## Pd8As2P (C2/m)
r2SCAN results
maximum ρλ over the transport axes: 30.3 ×10⁻¹⁶ Ω m²